First-principles data

rhombohedral CaNiLiGa (space group R3m), in the SrNiLiGa lattice | r2SCAN | lowest optical phonon frequency at Γ (imaginary shown as negative): 110.8 1/cm
ST12 Ge, (001)-plane biaxial strain: -1.5% | PBEsol | lowest optical phonon frequency at Γ (imaginary shown as negative): 47.12 1/cm